Calculated properties

We ran PBE+D3(BJ) on GaAl3As3Sb(010) (space group Cm) (10.2 Å thick layer) (remark: doubtful: it includes the strain energy of another functional's geometry) and found that its surface formation energy is 0.89 J m⁻².
When CuZn(11-20) (space group R-3m) (6.6 Å thick layer) is calculated with PBE (remark: doubtful: it includes the strain energy of another functional's geometry), the surface formation energy is 1.21 J m⁻².
When HfTiN (space group Cmmm) is calculated with PBE, the DOS within ~0.2 eV of EF is 0.467 states/eV per atom.
When Ga2AlNP2 (space group Imm2) is calculated with WC (remark: doubtful: it includes the strain energy of another functional's geometry), the ΔEf is -0.42 eV atom⁻¹.